1. Ba3ScP3 in P2_1/c: r²SCAN r²SCAN bandgap excluding SOC 1.56 eV
2. K8HBr3Cl4 in R-3m: r²SCAN+rVV10 nearest-neighbour K–H distance 3.10 Å, nearest-neighbour K–Cl distance 3.11 Å, nearest-neighbour K–Br distance 3.21 Å
3. CsNaPtP2 in Cmcm: r²SCAN+rVV10 E(VB) − E(VB−1) 1.03 eV
4. SrGa7 in C2/m: r²SCAN bare Drude plasma energy 4.29 eV, smallest eigenvalue of the unscreened plasma frequency tensor 2.68 eV, lowest-energy plasmon 12.77 eV, plasmonic quality factor −ε1/ε2 at 633 nm 0.36, fraction of incident sunlight absorbed by an opaque specimen 29 %, daylight transmittance of a 10 nm film 12 %
5. L10 CuAu in P4/mmm: HSE calculated bandgap energy 0.0 eV
6. NbNiSi in Pnma: r²SCAN per-atom electron population of the occupied Nb(4d) states 4.4, EF-referenced center of mass of the occupied Nb 4d partial DOS -2.75 eV, per-atom electron population of the occupied Ni(3d) states 8.8, EF-referenced center of mass of the occupied Ni 3d partial DOS -2.59 eV, per-atom electron population of the occupied Si(3p) states 3.0, EF-referenced center of mass of the occupied Si 3p partial DOS -4.05 eV
7. NaAgHfCl6 in P-31c: r²SCAN+rVV10 in-plane (ab) electron effective mass 2.9 mₑ
8. BaSrCaMgSi2O8 in P3m1: r²SCAN ΔEf -3.3 eV per atom
9. Mg8NiAg2 in C2/m: r²SCAN average Bader volume of Mg 8.2 Å³, average Bader volume of Ni 52.0 Å³, average Bader volume of Ag 47.5 Å³
10. Au6Ga2Ge in C2/m: r²SCAN nearest-neighbour Au–Ga distance 2.59 Å, nearest-neighbour Au–Ge distance 2.72 Å
11. Mg8RuPd2 in Immm: r²SCAN (ρλ)_max (worst transport axis) 23.7 ×10⁻¹⁶ Ω m²
12. Sr2Ni3PtSb4 in P-4m2: r²SCAN calculated bandgap energy 0.0 eV